Computed values

Interstitial Co in 2H-MoS2 (P63/mmc) was studied in HSE06 (remark: a lower state may be missing; this method missed its lab check), where its most positive thermodynamically stable charge state equals 1 e.
Within DD-RSH-CAM, Mo_C in 3C-SiC (F-43m) is found to have a most positive thermodynamically stable charge state of 2 e and a lowest stable charge state q of 0.00 e.
Mg on Ti's site in tetragonal BaTiO3 (P4mm) was studied in HSE06 (remark: the perfect host is probably unstable at 0 K), where its most positive thermodynamically stable charge state equals 1 e and its lowest stable charge state q equals -2 e.
Within DD-RSH-CAM, Ba on Ge's site in zinc-blende GeSi (F-43m) (remark: a further charge may be stable) is found to have a most positive thermodynamically stable charge state of 0.00 e.